{"formula": "AgAlGeS4", "sg": "I-4, tetragonal", "xc": "r²SCAN", "C11 [GPa]": 59.3, "C12 [GPa]": 21.8, "C13 [GPa]": 37.1, "C33 [GPa]": 57.2, "C44 [GPa]": 26.6, "C66 [GPa]": 22.1}